First-principles data

DD-RSH-CAM gives K2TlPO4 (space group Imm2) (-0.75% biaxial strain in the (001) plane) a calculated smallest direct gap of 6.720 eV. r²SCAN gives BiCs$_{2}$I$_{6}$In (space group Fm$\bar{3}$m) a theoretical density of 4.511 g/cc, a mean nearest-neighbor separation of 3.368 Å, a lattice parameter a of 12.58 Å and a Bi-site bond length averaged over the 6 nearest neighbours of 3.084 Å. PBEsol gives Ga7N2P5 (space group I-4m2) (+0.75% uniaxial strain along [001]) a calculated smallest direct gap of 0.319 eV. r2SCAN+D3(BJ)-ATM predicts that C$_{16}$H$_{11}$BrO (space group P2$_{1}$/c) (P = 3 GPa) has a hole effective mass m$_{h}$* harmonically averaged over directions of 2.627 m₀. PBEsol gives GaNiPdRh (space group F$\bar{4}$3m) (+2% biaxial (001) strain at constant perpendicular cell length) a DOS near E$_{F}$ (about ±0.2 eV) of 1.169 states/eV per atom, an average band velocity magnitude at E$_{F}$ of 1.655 10⁵ m/s, a spin polarisation near the Fermi level of -65.99 %, a largest atomic spin magnetic moment of 0.586 Bohr magnetons, a magnetocrystalline anisotropy energy (positive for an easy axis) of -0.005 meV per atom and a volumetric magnetocrystalline anisotropy K$_{mc}$ (positive for easy axis, negative for easy plane) of -0.060 MJ/m³. PBEsol gives CoF$_{6}$Ga (space group R$\bar{3}$) (P = 10 GPa) a net magnetization of 0.50 μ_B/atom. PBEsol+DMFT gives LaV2Si2C (space group P4/mmm) a calculated E$_{gap}$ of 0.00 eV. RPA@r2SCAN predicts that BGa$_{2}$NP$_{2}$ (space group Cm) has an E$_{f}$ of -0.39 eV atom⁻¹. r2SCAN+SOC predicts that In$_{2}$N$_{5}$Sc$_{3}$ (space group Immm) (biaxially strained by +3% in the (100) plane) has an E$_{strain}$ of 27.94 meV per atom and an average in-plane stress (tensile positive) of 12.00 GPa. BEEF-vdW predicts that ZrCo2Ge3 (space group I4/mmm) has a DOS near E$_{F}$ (about ±0.4 eV) of 0.633 states/eV per atom. PBEsol gives AuFe$_{2}$Y$_{3}$ (space group P4/mmm) (remark: doubtful: the cell's symmetry or starting geometry may have kept it from a lower structure) a lowest Γ-point phonon frequency excluding acoustic modes (imaginary reported as negative) of 45.66 cm^-1. When FePt3 (disordered fcc, Fm-3m) is measured, the saturation moment per atom is 1 μB (disordered by cold working, low temperature). HSE12s predicts that FePt$_{3}$ (space group I4/mmm) has a net magnetization of 1.25 μ_B/atom.